| formula | symmetry | functional | isotropic Poisson ratio (VRH) | polycrystalline longitudinal sound velocity [km s⁻¹] | polycrystalline shear wave velocity [km s⁻¹] | θ_D from elastic constants [K] | observed |
|---|---|---|---|---|---|---|---|
| Ba2 Br1 Na1 O6 | Fm-3m | DFT-LDA | 0.241 | 5.657 | 3.303 | 462.1 | - |
| CsCl-type AgLa | Pm-3m | DFT (PBEsol) | 0.403 | 3.073 | 1.239 | 140.3 | Debye temperature 125 K (cubic, calorimetric) |